{"formula": "m-HfO2", "case": "magnesium–tungsten defect pair (Mg(Hf)–W(Hf))", "xc": "DFT-HSE06", "remark": "the host may rearrange around Mg_Hf–W_Hf(+2)", "E_bind ((Mg(Hf)-W(Hf))^{2+} formed from Mg(Hf)^{0} + W(Hf)^{2+}, isolated defects minus complex) [eV]": 0.32}
{"formula": "monoclinic ZrO2", "sg": "P21/c", "case": "Hf on Zr's site next to Mg on Zr's site", "xc": "DFT-r2SCAN", "E_bind ((Hf(Zr)-Mg(Zr))^{0} formed from Hf(Zr)^{0} + Mg(Zr)^{0}, isolated defects minus complex) [eV]": 0.00, "E_bind ((Hf(Zr)-Mg(Zr))^{2-} formed from Hf(Zr)^{0} + Mg(Zr)^{2-}, isolated defects minus complex) [eV]": 0.03}